Simulation summary

Task: estimate the DFT (r2SCAN) result for a Ga atom (bonded to 4 O at 1.83 to 1.91 Å) in InGaZnO4 in the amorphous phase (no defects, quench #2) (remark: such values missed their lab check; a learned potential made the glass).
Answer: ⁷¹Ga quadrupolar coupling constant C_Q 16.6 MHz and electric-field-gradient (EFG) asymmetry η 0.47